Calculated properties

We ran RPBE on O replacing C in Nb4C2PS (space group No. 187) (1-in-8 doping, with +2.4% equibiaxial strain parallel to (0001)) and found that its DOS within ~0.4 eV of EF is 0.435 states/eV per atom.

When a neutral As vacancy (next to 6 Hf and 3 Ru) in Hf3Ru3BiAs2 (space group P3) (27-atom cell) is calculated with PBEsol, the DOS within ~0.4 eV of EF is 0.479 states/eV per atom.

We ran r²SCAN on a neutral Ga vacancy in GaAl (space group C2/m) (36-atom cell) and found that its DOS within ~0.4 eV of EF is 0.374 states/eV per atom.

We ran PBE+D3(BJ) on Al substituting for Sn in Cu3Sn (space group P63/mmc) (1 in 6) and found that its DOS within ~0.4 eV of EF is 0.271 states/eV per atom.

We ran PBEsol on Ti4Nb2C3N3 (space group No. 6) and found that its DOS within ~0.4 eV of EF is 0.335 states/eV per atom.

We ran PBEsol on SnSi3Ge4 (space group No. 160) and found that its DOS within ~0.4 eV of EF is 0.082 states/eV per atom.

When N substituting for Si in MgB2Si2 (space group Pnnm) (25% N) is calculated with PBEsol, the DOS within ~0.4 eV of EF is 0.302 states/eV per atom.

We ran PBEsol on a neutral Sb vacancy (5-fold site) in LaPd2Sb2 (space group P4/nmm) (30-atom cell) and found that its DOS within ~0.4 eV of EF is 0.499 states/eV per atom.

We ran PBE on Ni7Si4 (space group No. 187) and found that its DOS within ~0.4 eV of EF is 0.497 states/eV per atom.

We ran PBEsol on Pt3Ge2 (space group No. 63) and found that its DOS within ~0.4 eV of EF is 0.377 states/eV per atom.

When C replacing N in WN (space group No. 186) (1-in-18 replacement) is calculated with PBEsol, the DOS within ~0.4 eV of EF is 0.654 states/eV per atom.

When a neutral missing Ta atom in Ti2TaAl5 (space group No. 123) (periodic cell with 32 atoms) is calculated with PBEsol, the DOS within ~0.4 eV of EF is 0.596 states/eV per atom.